Within G₀W₀@HSE06 with spin-orbit coupling, Ba3Sn4Ge2 (space group C2/m) (start: HSE06) is found to have a margin of the class by G0W0 of 0.73 eV, an inversion energy by G0W0 (negative if inverted) of -1.70 eV and a lasting inversion energy by G0W0 of -0.73 eV.

InOsO4 (space group P21212) was studied in r2SCAN, where its shear modulus equals 74 GPa and its Young's modulus equals 199 GPa.

Ti24CrAl7 (space group P-6m2) was studied in r2SCAN, where its formation energy equals -0.2 eV/atom.

TlFeO2 (space group P21) was studied in r2SCAN, where its density equals 6.48 g/cm³, its energy above competing phases equals 25 meV/atom and its cohesive energy equals 4.44 eV/atom.